Simulation summary

compound	system	functional	remark	result
amorphous In-Ga mixed oxide with a molar In-to-Ga ratio of 2:1	O atom (neighbours In at 2.12 Å (which has 5 O), In at 2.19 Å (5 O), In at 2.27 Å (5 O), In at 2.45 Å (6 O); 3.26 Å from the defect) at an O vacancy (charge +1; the missing O was bonded to 4 In; nearest metals In at 2.1 Å, In at 2.2 Å, In at 2.3 Å, In at 2.7 Å and Ga at 3.6 Å)	LAK on r2SCAN geometries	a learned potential made the glass; this form is never the stable one in HSE06	net s spin on the atom (in its PAW sphere) 0.007 electrons; net p spin on the atom (in its PAW sphere) 0.073 electrons
glassy InGaZnO4	Ga atom (neighbours O at 1.82, 1.86 and 1.89 Å; nearest metal Ga at 3.19 Å; 1.73 Å from the defect) with the most spin in its sphere at an O vacancy (charge +1; the missing O was bonded to 1 In, 1 Ga and 1 Zn; nearest metals Ga at 1.7 Å, Zn at 2.1 Å, In at 2.4 Å, Zn at 3.0 Å and Ga at 3.5 Å)	DFT (r2SCAN)	a learned potential made the glass; this form is never the stable one in HSE06	net s spin on the atom (in its PAW sphere) 0.109 electrons; net p spin on the atom (in its PAW sphere) 0.115 electrons; net d spin on the atom (in its PAW sphere) 0.003 electrons